First-principles data

Formula	Space group	Theory	Result
IrFeBr₆	P3̄1c	r2SCAN+U+rVV10	spin polarisation of a current along its best direction 0.0 %; largest altermagnetic splitting 0.00 eV; mean altermagnetic splitting 0.000 eV
CuCr2O4	I41/amd	r2SCAN+U	spin polarisation of a current along its best direction 0.0 %; largest altermagnetic splitting 0.00 eV; mean altermagnetic splitting 0.000 eV
InCo₄As₃	Imm2	DFT-r2SCAN	spin polarisation of a current along its best direction 0.0 %; largest altermagnetic splitting 0.00 eV; mean altermagnetic splitting 0.000 eV; lead of the best altermagnetic order over the best other -18.4 meV per magnetic atom
NiSe	Pca2₁	DFT-r2SCAN	spin polarisation of a current along its best direction 0.0 %; largest altermagnetic splitting 0.00 eV; mean altermagnetic splitting 0.000 eV; lead of the best altermagnetic order over the best other -35.1 meV per magnetic atom
CoNbO4	I41md	r2SCAN+U	spin polarisation of a current along its best direction 0.0 %; largest altermagnetic splitting 0.00 eV; mean altermagnetic splitting 0.000 eV
wurtzite MnO	P6₃mc	r2SCAN+U	spin polarisation of a current along its best direction 0.0 %; largest altermagnetic splitting 0.00 eV; mean altermagnetic splitting 0.000 eV; lead of the best altermagnetic order over the best other -46.0 meV per magnetic atom
CuRbF₃	I4/mcm	r2SCAN+rVV10	spin polarisation of a current along its best direction 0.0 %; largest altermagnetic splitting 0.00 eV; mean altermagnetic splitting 0.000 eV; lead of the best altermagnetic order over the best other -23.1 meV per magnetic atom
Ba2CoUO6	Fm-3m	r2SCAN+U	spin polarisation of a current along its best direction 0.0 %; largest altermagnetic splitting 0.00 eV; mean altermagnetic splitting 0.000 eV
CuFeO₅As	Pnnm	DFT-r2SCAN	spin polarisation of a current along its best direction 0.0 %; largest altermagnetic splitting 0.00 eV; mean altermagnetic splitting 0.000 eV; lead of the best altermagnetic order over the best other -11.3 meV per magnetic atom
MnBO₃	C2/c	r2SCAN+U	spin polarisation of a current along its best direction 0.0 %; largest altermagnetic splitting 0.00 eV; mean altermagnetic splitting 0.000 eV; lead of the best altermagnetic order over the best other -20.5 meV per magnetic atom
ScWO4	P21/c	r2SCAN+U	spin polarisation of a current along its best direction 0.0 %; largest altermagnetic splitting 0.00 eV; mean altermagnetic splitting 0.000 eV; lead of the best altermagnetic order over the best other -1.3 meV per magnetic atom
RuLiF₄	I4₁md	DFT-r2SCAN	spin polarisation of a current along its best direction 0.0 %; largest altermagnetic splitting 0.00 eV; mean altermagnetic splitting 0.000 eV; lead of the best altermagnetic order over the best other -1.2 meV per magnetic atom
Cs2VO3	Cmcm	r2SCAN+U	spin polarisation of a current along its best direction 0.0 %; largest altermagnetic splitting 0.00 eV; mean altermagnetic splitting 0.000 eV
Fe₇Ca₂O₁₁	C2/m	r2SCAN+U	spin polarisation of a current along its best direction 0.0 %; largest altermagnetic splitting 0.00 eV; mean altermagnetic splitting 0.000 eV
VLiI₃	R3c	r2SCAN+U+rVV10	spin polarisation of a current along its best direction 0.0 %; largest altermagnetic splitting 0.00 eV; mean altermagnetic splitting 0.000 eV; lead of the best altermagnetic order over the best other -8.6 meV per magnetic atom
rutile VO₂	-	r2SCAN+U	spin polarisation of a current along its best direction 0.0 %; largest altermagnetic splitting 0.00 eV; mean altermagnetic splitting 0.000 eV; lead of the best altermagnetic order over the best other -24.7 meV per magnetic atom